formula; symmetry; system; theory; result
Zr5Si4; P41212; (110) surface; r2SCAN; r2SCAN-calculated hydrogen adsorption energy ΔE_H -1.24 eV
chalcopyrite copper indium ditelluride (110) surface; -; -; r2SCAN; "r2SCAN-calculated hydrogen adsorption energy ΔE_H 0.55 eV; r2SCAN-calculated sulfur adsorption energy ΔE_S 0.53 eV; r2SCAN adsorption energy of H relative to that of S 0.03 eV"
MnNi5P; P4/mmm; (001) surface; r2SCAN; "r2SCAN-calculated hydrogen adsorption energy ΔE_H -0.59 eV; r2SCAN-calculated oxygen adsorption energy ΔE_O -0.02 eV; r2SCAN adsorption energy of H relative to that of O -0.57 eV"
CrCo5 (100) surface; Amm2, #38; -; r2SCAN; "r2SCAN-calculated hydrogen adsorption energy ΔE_H -0.94 eV; r2SCAN-calculated sulfur adsorption energy ΔE_S -2.34 eV; r2SCAN adsorption energy of H relative to that of S 1.40 eV"
BaRu6O12 (100) surface; P4/n, #85; -; r2SCAN; "r2SCAN-calculated hydrogen adsorption energy ΔE_H -1.13 eV; r2SCAN Ead(CO) -2.566 eV; atomic hydrogen adsorption energy minus CO adsorption energy from the r²SCAN meta-GGA 1.44 eV"
H-phase Ti2CS (0001) surface; -; -; r2SCAN; "r2SCAN-calculated hydrogen adsorption energy ΔE_H -1.05 eV; r2SCAN Ead(OH) -2.594 eV; atomic hydrogen adsorption energy minus OH adsorption energy from the r²SCAN meta-GGA 1.55 eV"
Nb10C7; C2/m; (10-1) surface, slab: large; r2SCAN; r2SCAN-calculated hydrogen adsorption energy ΔE_H -1.03 eV
YHfN2; I41/amd; (001) surface, slab: large; r2SCAN; r2SCAN-calculated hydrogen adsorption energy ΔE_H -0.57 eV
ScTi2Co3 (001) surface; P4/mmm, #123; -; r2SCAN; "r2SCAN-calculated hydrogen adsorption energy ΔE_H -0.94 eV; r2SCAN Ead(OH) -2.509 eV; atomic hydrogen adsorption energy minus OH adsorption energy from the r²SCAN meta-GGA 1.57 eV"
FeNiSi; Pnma; (210) surface; r2SCAN; "r2SCAN-calculated hydrogen adsorption energy ΔE_H -0.69 eV; r2SCAN Ead(CH3) 0.68 eV; atomic hydrogen adsorption energy minus CH3 adsorption energy from the r²SCAN meta-GGA -1.37 eV"
YRhIn (11-21) surface; P-62m, #189; -; r2SCAN; "r2SCAN-calculated hydrogen adsorption energy ΔE_H -0.594 eV; r2SCAN Ead(CO) -1.88 eV; atomic hydrogen adsorption energy minus CO adsorption energy from the r²SCAN meta-GGA 1.28 eV"
Ho3P2Se (10-12) surface; P-3m1, #164; -; r2SCAN; "r2SCAN-calculated hydrogen adsorption energy ΔE_H 0.19 eV; r2SCAN Ead(NH2) -0.67 eV; atomic hydrogen adsorption energy minus NH2 adsorption energy from the r²SCAN meta-GGA 0.86 eV"
NbPd5Ag2 (001) surface; I4/mmm, #139; -; r2SCAN; "r2SCAN-calculated hydrogen adsorption energy ΔE_H -0.28 eV; r2SCAN-calculated sulfur adsorption energy ΔE_S -2.091 eV; r2SCAN adsorption energy of H relative to that of S 1.81 eV"
Cs2Pd2Hg; R-3m; (0001) surface; r2SCAN; "r2SCAN-calculated hydrogen adsorption energy ΔE_H 0.10 eV; r2SCAN-calculated oxygen adsorption energy ΔE_O 0.67 eV; r2SCAN adsorption energy of H relative to that of O -0.57 eV"
Hf2Ge; I4/mcm, #140; -; r2SCAN; r2SCAN-calculated hydrogen adsorption energy ΔE_H -1.29 eV
Hf3AlC (011) surface; Cmcm, #63; slab: large; r2SCAN; r2SCAN-calculated hydrogen adsorption energy ΔE_H -1.157 eV
Ti2TaNb (110) surface; Fm-3m, #225; slab: large; r2SCAN; r2SCAN-calculated hydrogen adsorption energy ΔE_H -1.085 eV
Ta2AlC MAX phase (0001) surface; -; -; r2SCAN; r2SCAN-calculated hydrogen adsorption energy ΔE_H -1.322 eV
ZrPt2Cu (001) surface; Pmmn, #59; -; r2SCAN; "r2SCAN-calculated hydrogen adsorption energy ΔE_H -0.38 eV; r2SCAN Ead(CO) -1.026 eV; atomic hydrogen adsorption energy minus CO adsorption energy from the r²SCAN meta-GGA 0.65 eV"
Mn3FeGe2 (010) surface; Ibam, #72; -; r2SCAN; "r2SCAN-calculated hydrogen adsorption energy ΔE_H 0.235 eV; r2SCAN Ead(CO) -0.90 eV; atomic hydrogen adsorption energy minus CO adsorption energy from the r²SCAN meta-GGA 1.13 eV"
body-centered cubic columbium (110) surface; -; -; r2SCAN; "r2SCAN-calculated hydrogen adsorption energy ΔE_H -1.01 eV; r2SCAN Ead(CO) -2.78 eV; atomic hydrogen adsorption energy minus CO adsorption energy from the r²SCAN meta-GGA 1.77 eV"
Sr2Rh (0001) surface; P-3m1, #164; -; r2SCAN; "r2SCAN-calculated hydrogen adsorption energy ΔE_H -0.793 eV; r2SCAN Ead(CO) -1.89 eV; atomic hydrogen adsorption energy minus CO adsorption energy from the r²SCAN meta-GGA 1.10 eV"
HfZr2Ni (010) surface; Cmcm, #63; -; r2SCAN; r2SCAN-calculated hydrogen adsorption energy ΔE_H -1.26 eV
La2Pd4GaGe3 (112) surface; P-4m2, #115; -; r2SCAN; "r2SCAN-calculated hydrogen adsorption energy ΔE_H -0.26 eV; r2SCAN-calculated sulfur adsorption energy ΔE_S -1.60 eV; r2SCAN adsorption energy of H relative to that of S 1.33 eV"